Computed values

We ran r2SCAN with half a core hole on the O atom (of those within 4 Å) whose 1s level changes most at an O vacancy (charge 0) in amorphous InGaO_x (In/Ga = 3/1) (remark: such values missed their lab check; a learned potential made the glass; some sites may ionize in a larger cell; some sites aren't minima in HSE06; some sites include a lasting rearrangement of the glass) and found that its O K-edge onset shift relative to the same atom without the defect, averaged over the 10 sites bonded to 2 In and 1 Ga is -0.37 eV, its O K-edge onset shift relative to the same atom without the defect, averaged over the 3 sites bonded to 2 In and 2 Ga is -0.71 eV, its O K-edge onset shift relative to the same atom without the defect, averaged over the 3 sites bonded to 3 In and 1 Ga is -0.23 eV, its O K-edge XAS onset shift versus the same atom in the defect-free cell, averaged over 5 sites with 4 In neighbours is -0.52 eV and its O K-edge onset shift relative to the same atom without the defect, averaged over the 3 sites bonded to 1 In and 2 Ga is -0.21 eV. When an O atom (neighbours Ga at 1.83 Å (which has 4 O), Zn at 1.92 Å (4 O), Zn at 2.03 Å (4 O), Zn at 2.14 Å (3 O); 2.46 Å from the defect) at an O vacancy (charge 0; the missing O was bonded to 1 Ga and 2 Zn; nearest metals Zn at 1.6 Å, Zn at 1.6 Å, Ga at 2.4 Å, Zn at 2.7 Å and Zn at 2.8 Å) in amorphous GaZnO_x (Ga/Zn = 1/5) is calculated with r2SCAN with half a core hole (remark: such values missed their lab check; a learned potential made the glass), the O K-edge absorption onset shift relative to the same atom without the defect is -0.34 eV and the ΔE_centroid (O K-edge XAS, relative to the same atom without the defect) is -0.27 eV.